Calculated properties

crystal & symmetry & system & method & remark & result \\
\hline
Fe2Co7Pt & P3m1 & - & r2SCAN & - & net spin moment 1.84 μ_B/atom \\
trigonal MgZn$_3$O$_4$ & P3m1 & -2% uniaxial strain along [0001] & PBE & - & lowest q = 0 optical phonon frequency ν$_{opt}$ (minus sign if imaginary) 71.11 cm-1 \\
cubic RbPbI$_3$ & Pm-3m & - & PET-OMAD-S (machine-learned potential) & - & bulk modulus B 17 GPa \\
W3Mo2N5 & Cm & - & PBEsol & - & density of states within about 0.2 eV of the Fermi energy 0.504 states/eV per atom \\
orthorhombic BiAlPAs & Pmm2 & at 1 GPa & PBEsol & doubtful & density of states within about 0.2 eV of the Fermi energy 0.190 states/eV per atom \\
tetragonal HfTlAlAs$_2$ & P-4m2 & - & PET-OMAD-S (machine-learned potential) & - & mean atomic volume 25.9 Å³/atom \\
trigonal ScGe$_2$SbS$_5$ & P3m1 & - & rev-vdW-DF2 & - & harmonic average of the effective mass of holes over crystal directions 0.783 mₑ \\
trigonal W$_2$ZrS$_6$ & P3m1 & -0.5% biaxial strain in the (0001) plane & PBE+D3(BJ) & - & energy relative to the unstrained structure 0.803 meV atom⁻¹; average in-plane stress (tensile positive) -1.315 GPa \\